Calculated properties

crystal & space group & system & method & mean electron mass [m_e] \\
\hline
HfCl4 & No. 13 & +2% biaxial strain in the (001) plane & LDA & 2.56 \\
Zn3SeTe2 & C222 & +1.5% biaxial strain in the (001) plane & GLLB-SC & 0.05 \\